1. ScIn2Sn (space group P4/mmm, No. 123), NSP calculation: r²SCAN E_form -0.34 eV/atom
2. Li2PtH4 (space group P4/mmm, No. 123): GGA-PBEsol E_form -0.47 eV/atom
3. TlScAlF7 (space group Pm): r2SCAN+rVV10 E_form -3.67 eV/atom
4. CsVF6 (space group R-3): r2SCAN+U E_form -3.01 eV/atom
5. YRh3In2 (space group P-3m1, No. 164): r²SCAN E_form -0.71 eV/atom
6. TiNb2Os3 (space group P4/mmm, No. 123): r²SCAN E_form -0.39 eV/atom
7. LuBi(BO3)2 (space group R-3): r²SCAN E_form -2.65 eV/atom
8. CrNi3B4 (space group Pm): r²SCAN E_form -0.29 eV/atom